formula & space group & system & theory & remark & result \\
\hline
zinc blende AlN with Li on 4.17% of the cation sites and Si on 8.33% of the cation sites & - & stress-free, one quasi-random Al42Si4Li2N48 cell & r2SCAN+rVV10 & - & effective CN of N 3.9; d_mean(N), bond length 1.874 Å \\
the aqueous cleavage of the Si-O bond of SiF3-OSi(OH)3 (a cluster model of SiO2) by F⁻ & - & 4 further explicit waters, etchant at 1 mol/L, associative path & ωB97M-V/C-PCM//B3LYP-D4 & this method missed its lab check; the change with temperature is unreliable & log10 k (Eyring, per bond, k in s⁻¹, 80 °C, 1 M etchant) 5.7 \\
rutile TiO2 & P42/mnm & Rh on Ti's site, net spin 2 μB at charge +1 and 1 μB at charge 0, in a metastable form at charge +1 and 0 & HSE06 & depends on the cell's size; such energies were too low in their lab check & vertical emission energy for recombination of a conduction band electron with the defect in charge state +1 1.88 eV; E_abs for electron photoemission to the conduction band from q = 0 (vertical) 3.30 eV \\
(V_N + 2F) defect near the interface of SiO2 with the GaN(1-100) substrate & - & at a depth of 0.5 Å in the GaN from interface 1 & HISS & one site in one model; a metastable level in HSE06; the same calculation in HSE06 missed its lab check & defect transition level (+1/0) above EV of GaN 3.84 eV \\
β-Si3N4(0001) surface terminated with 6.0 NH2 and 6.0 NH per nm² & - & band of the N-C stretch of CH3 bonded to N (mixed with the N-C stretch of CH2 bonded to C and N; C-C stretch of CH3 bonded to C; one mode per cell) at the reacting site after the step N-Hf(NH2)(NEtMe)2* + NH3 → N-Hf(NH2)2(NEtMe)* + HNEtMe (earlier: Hf(NEtMe)4 binds at N-H and loses NEtMe as HNEtMe, then NH3 replaces the grafted group's NEtMe with NH2, releasing HNEtMe), cell area 1.5 nm² & r2SCAN+rVV10 & not checked against measurements; the product may have lower forms & per-cell infrared absorption intensity for light polarized normal to the surface 1.6 km/mol \\
subsurface B interstitial at the Sc-terminated ScSi(010) surface & - & c < a < b setting, B coverage 1.7 nm⁻², lowest-energy site at depth ≤ 2.15 Å & RPBE on rescaled rev-vdW-DF2 geometries & the same calculation in rev-vdW-DF2 missed its lab check on pure metals; run without spin, though it may be magnetic; metastable, as a structure with a displaced host atom lies over 1 eV lower & E_abs(B) vs. BH3(g) − 3/2 H2(g) (exothermic if < 0) 0.88 eV; relative energy vs. surface B 0.11 eV \\
In3AlAs4 & No. 215 & Sr atom occupying an In lattice site, chemically ordered alloy & HSE06 & a further charge may be stable; a lower state may be missing; not checked against measurements & most positive thermodynamically stable charge state 1 e; q_min (lowest stable charge state) -1 e \\
adsorbed MoBr4 reacting with adsorbed Si to give adsorbed MoBr3 plus adsorbed SiBr on the Si-terminated (110) surface of Mo3Si precovered with 17.7 Si per nm² & - & surface cell area 1.35 nm² & RPBE//rev-vdW-DF2 & the surface itself rearranges; an adsorbed state may be short-lived; the barrier may be too high, as the path starts above the reactants' lowest state; the search may have missed a lower arrangement of the layer; a lower path, on which other bonds change too, may exist; the barrier may be too low, as DFT didn't follow the whole path; DFT didn't follow the whole path & Ea,rev (from separately adsorbed products) 2.92 eV \\
CH3CCHCCH2 adsorbed on Al/Cu-terminated η2-CuAl(001) (axes b < c < a) & - & - & r2SCAN+rVV10//rev-vdW-DF2 & the same calculation in rev-vdW-DF2 missed its lab check & E_f (vs. CH4(g), H2(g)) 5.66 eV \\
the aqueous cleavage of the Zr-N bond of ZrF3-NH2 (a cluster model of the oxidised surface of a nitride of Zr) by water & - & 3 further explicit waters, in pure water, hydrolysis & DLPNO-CCSD(T)/CBS//B3LYP-D4 plus ωB97M-V/SMD solvation & this method missed its lab check; the change with temperature is unreliable; the metal has fewer neighbors than in many solids, so may react far more easily than its film; the metal may hold too few waters; ωB97M-V's barriers on metals are below measured ones & log10(k_Eyring/s⁻¹) per bond at 80 °C in pure water 5.7; log10(k_Eyring/s⁻¹) per bond at 160 °C in pure water 6.9 \\
monoclinic ZrO2 & - & pair made of a La atom occupying a Zr lattice site and a C atom occupying an O lattice site, global-minimum configuration found for each charge state & DD-r2SCAN & not checked against measurements & lowest of the three principal elastic dipole components, charge +3, Fermi level pinned to the VBM (positive = lattice dilation) 2.1 eV; intermediate principal component of the defect elastic dipole in charge state +3, Fermi energy at the valence-band maximum, positive for a defect that expands the host 24.8 eV; largest principal value of the elastic dipole tensor in charge state +3 with the Fermi level at the VBM (positive for lattice expansion) 28.2 eV \\
HfSiO4 & No. 141 & pair made of H in an interstitial position and a F atom occupying an O lattice site, charge state -1, total spin 1/2, approximate point group C1 & PBEsol on HSE06 geometries & this charge is never the stable one & N↑ − N↓ summed over all F atoms 0.03 electrons; N↑ − N↓ summed over all H atoms 0.07 electrons; N↑ − N↓ summed over all Hf atoms 0.61 electrons; N↑ − N↓ summed over all O atoms 0.23 electrons; N↑ − N↓ summed over all Si atoms 0.06 electrons \\
ScAl & No. 221 & La atom occupying a Sc lattice site, element-rich limits at μi = μi(pure element) or where a vacancy formation energy reaches zero, other compounds neglected & PBEsol on r2SCAN geometries & not checked against measurements; may not be converged with the cell's size & dissolution energy of La from bulk La (Sc-rich) 0.90 eV; dissolution energy of La from bulk La (Al-rich) -0.04 eV \\
zinc-blende CdS & F-43m & Bi on S's site & DD-RSH-CAM & spin-orbit coupling matters here, and is left out; this method missed its lab check & transition level ε(+3/+1) measured from the VBM 0.82 eV; transition level ε(+3/+1) measured down from the CBM 1.86 eV; transition level ε(+1/0) measured from the VBM 1.32 eV; transition level ε(+1/0) measured down from the CBM 1.36 eV; transition level ε(0/−1) measured from the VBM 1.89 eV; transition level ε(0/−1) measured down from the CBM 0.79 eV \\
otherwise H-passivated Si(001)-(2×1) surface & - & band of the Ge-Si stretch of SiH3 bonded to Ge (one mode per cell) at the reacting site after the step SiH3Cl(g) → SiH3* + Cl* (at neighbouring atoms of two dimers in one row (bare Ge and bare Ge)), cell area 2.4 nm² & rev-vdW-DF2 & not checked against measurements; the product may have lower forms & per-cell infrared absorption intensity for light polarized normal to the surface 0.0 km/mol \\
TiN & Fm-3m & Ga on Ti's site & r²SCAN & - & net Bader charge of gallium 1.76 e; local magnetic moment on Ga 0 μ_B; closest Ga-N contact 2.09 Å \\
V_O–N complex near the a-Hf0.5Zr0.5O2/a-SiO2 interface & - & depth in a-Hf0.5Zr0.5O2 = 1.2 Å, relative to interface 1 & HSE06 & one site in one model; a metastable level; the defect moves or rebonds away from this site; includes a wider rearrangement of the stack; its depth differs with its charge; this method missed its lab check & (+3/+2) charge transition level above the VBM of amorphous Hf0.5Zr0.5O2 2.86 eV; (+2/+1) charge transition level above the VBM of amorphous Hf0.5Zr0.5O2 2.48 eV \\
wurtzite GaN & P63mc & Al on Ga's site next to Be on Ga's site, charge 0, spin 1/2, about Cs symmetry, nucleus: Al with 4 N at 1.88 to 1.90 Å, part of the defect, 1.89 Å from the atom with the most spin & DD-PBE0 on HSE06 geometries & the isotropic part lacks core polarization & isotropic ²⁷Al HFCC -26.8 MHz; b(²⁷Al) = (A∥ − A_iso)/2 1.11 MHz \\
ZrSiO4 & No. 141 & Mo in an interstitial position, at the chemical-potential limit giving the lowest formation energy, Δμ(Mo) = 0 eV (elemental reference) & r2SCAN with HSE06 band edges & a lower state may be missing; an unsure finite-size correction; not checked against measurements & defect formation energy at the valence band maximum (q = +6) -9.52 eV; defect formation energy at the valence band maximum (q = +5) -8.79 eV; defect formation energy at the valence band maximum (q = +4) -6.64 eV; defect formation energy at the valence band maximum (q = +3) -4.62 eV \\
MoS2 & - & primary knock-on sulfur atom, 2H polytype, 3-fold Mo-coordinated, 150-atom supercell at 0 K, r2SCAN+rVV10 lattice constants, recoil ~3° off a bond axis, pointing away from that neighbour, 98° from the nearest bond direction, 133° from the c axis, impact parameter 0.2 Å to the S atom 4.8 Å ahead, single trajectory at a 9.09 eV recoil & HSE06 on r2SCAN geometries & not checked against measurements & stored defect energy after relaxation 6.06 eV \\
Ir(111), with a quarter layer of O in fcc hollows (2×2) & - & N atom (in C4H12N2Si; bonded to 2 C and Si) of reacted SiH2(NMe2)2 (split into C4H12N2Si (on Ir and O), H (on O) and H (on Ir)), coverage 0.98 per nm² & r2SCAN ΔSCF on r2SCAN+rVV10 geometries & its lab check passed, but had no case like this; other products may be lower & N 1s core-level binding energy (CLBE, Fermi-level reference, aligned to one measured peak) 398.22 eV \\
freestanding (112)-oriented tetragonal Hf0.5Zr0.5O2 (P42/nmc) thin film with a thickness of 8 cation layers & - & orientation referred to a 3.6 Å × 3.6 Å × 5.2 Å cell, cation planes alternately Hf and Zr, 1 surface O per 37 Å² on each face replaced with 2 Cl apiece & r2SCAN+rVV10 & not checked against measurements; it may have no barrier to the lower form; only metastable & average bond length d_avg in cation layer 7 counted from the side where the vacuum level is higher 2.116 Å; average bond length d_avg in cation layer 8 counted from the side where the vacuum level is higher 2.170 Å \\
the gas-phase ligand exchange Ti(CH3)Cl3 + Al(N(CH3)2)3 → Ti(N(CH3)2)(CH3)Cl2 + Al(N(CH3)2)2Cl & - & - & collision theory for hard spheres 5 Å across & not checked against measurements; no saddle was found, and the real rate may be far lower & upper limit to log₁₀ k at 100 °C (high-pressure limit, k in cm³ molecule⁻¹ s⁻¹) -9.6; upper limit to log₁₀ k at 200 °C (high-pressure limit, k in cm³ molecule⁻¹ s⁻¹) -9.6; upper limit to log₁₀ k at 300 °C (high-pressure limit, k in cm³ molecule⁻¹ s⁻¹) -9.5; upper limit to log₁₀ k at 400 °C (high-pressure limit, k in cm³ molecule⁻¹ s⁻¹) -9.5 \\
shorted capacitor of tetragonal (P4mm) BaTiO3 (001) on SrO-ended SrRuO3(001) and under SrO-ended SrMoO3(001) & - & 17 cation planes thick, ending in TiO2, cubic perovskite SrRuO3 and cubic perovskite SrMoO3 strained to fit the film, abrupt single-domain model, polarized away from the top interface, reached by spontaneous reversal from the opposite polarity, planes counted from the interface that the polarization points away from & r2SCAN+rVV10 & not checked against measurements & average atoms-in-molecules (AIM) charge per cation in cation layer 13 2.29 e; average atoms-in-molecules (AIM) charge per cation in cation layer 14 1.56 e; average atoms-in-molecules (AIM) charge per cation in cation layer 15 2.29 e; average atoms-in-molecules (AIM) charge per cation in cation layer 16 1.56 e; average atoms-in-molecules (AIM) charge per cation in cation layer 17 2.28 e \\
amorphous 1:1:4 indium-gallium-zinc oxide & - & Ga atom (with a share of the trapped electrons; neighbours O at 1.91, 1.93 and 1.95 Å; nearest metal Zn at 2.52 Å; 2.56 Å from the defect) at interstitial H (charge -1; as a hydroxyl; nearest metals Zn at 2.4 Å, Ga at 2.6 Å, Zn at 2.6 Å, Ga at 2.7 Å and Zn at 2.8 Å) & r2SCAN ΔSCF & not checked against measurements; a learned potential made the glass; the structure isn't a minimum in HSE06; it may ionize in a larger cell; metals trap two of the electrons, and in HSE06 such forms are almost never as stable as charge +1; includes a lasting rearrangement of the glass; without the cell's charged background, about 0.2 eV higher per unit of positive charge & Ga 2p core-level binding energy shift relative to the Ga average in the defect-free film -0.75 eV \\
rock-salt MgO & - & In atom occupying a Mg lattice site, charge state +1 & PBEsol (partly with r2SCAN force constants) + T-matrix & not checked against measurements; the defect's scattering is probably a little low; a charged defect's resonance can depend on the cell's size & lowest resonant phonon-scattering frequency, sharp or broad, from the scattering phase shifts 4.9 THz \\
clean Ru(0001) & - & ordered monolayer of the alkyne C12H5F17 (R-C≡CH → RCC* + ½ H2, R = 1H,1H,2H,2H-perfluorodecyl) & BEEF-vdW on rev-vdW-DF2 geometries & not checked against measurements; a small difference, which magnifies errors & energy change per molecule added on taking the packing density from 2.27 to 2.65 per nm² (negative if energy is released) -3.6 eV; energy change per molecule added on taking the packing density from 2.65 to 3.17 per nm² (negative if energy is released) -3.1 eV \\
TiSi2 & Cmcm & C trapped at a vacancy of Ti & r2SCAN+rVV10 on rescaled r2SCAN geometries & not checked against measurements & common logarithm of the vacancy content per matrix atom that puts half of the C in C–vacancy complexes at 100 °C -8.7; common logarithm of the vacancy content per matrix atom that puts half of the C in C–vacancy complexes at 400 °C -5.0; common logarithm of the vacancy content per matrix atom that puts half of the C in C–vacancy complexes at 800 °C -3.2 \\
Ti3SiC2 & No. 194 & vacancy-mediated Cr diffusion, substituting for Si, as a complex with a vacant Si site & RPBE on r2SCAN geometries & the same calculation in r2SCAN missed its lab check; diffusion in real samples may be far faster & equilibrium-vacancy diffusion activation energy with μ_Si set to bulk Si 2.72 eV \\
aqueous HF etching step breaking the Si-O bond of Si(CH2CH2CF3)(CH3)2-OSiH3 (silylated oxide or low-k film cluster model) & - & 3 extra explicit H2O, [etchant] = 1 M, associative pathway & r2SCAN-D4/SMD//B3LYP-D4 & this method missed its lab check; the change with temperature is unreliable & log10 k (Eyring, per bond, k in s⁻¹, 80 °C, 1 M etchant) -3.9 \\
zinc-blende InP & No. 216 & Ni in an interstitial position, q = +1, S = 1/2, n_def = 1 × 10²⁰ cm⁻³, no scattering by free electrons or holes & HSE06 (partly with r2SCAN force constants) + T-matrix and Boltzmann transport & the same calculation in r2SCAN missed its lab check on dopants that give free carriers; the defect's scattering is probably a little low; leaves out scattering by the defect's spin or reorientation; from a small supercell, whose images affect the defect strongly & κL at 200 K 36.9 W/m-K; κL at 400 K 20.9 W/m-K; κL at 600 K 14.8 W/m-K \\
CoTi & No. 221 & C bound to the Co vacancy, relative to the vacancy-free host, C adjacent to 2 Co and 4 Ti, CH4 as C source and H2 as by-product, pure Co as reservoir for the removed Co & RPBE on rescaled r2SCAN geometries & not checked against measurements; run without spin, though r2SCAN and PBEsol would make the crystal ferromagnetic; a site further from the vacancy may bind it more & solution energy E_sol excluding zero-point energy 1.74 eV; solution energy E_sol with r²SCAN ZPE 1.21 eV \\